First-principles data

According to HSE06, the (010) facet of orthorhombic MgZn6Ga2 (Immm) (11.1 Å film) has an electronic DOS in a window of about ±0.2 eV centered on the Fermi energy of 0.229 states/eV per atom.

At the r2SCAN level, the (110) surface of MgSc2Ir (Fm-3m) (11.7 Å film) shows an electronic DOS in a window of about ±0.2 eV centered on the Fermi energy of 0.916 states/eV per atom.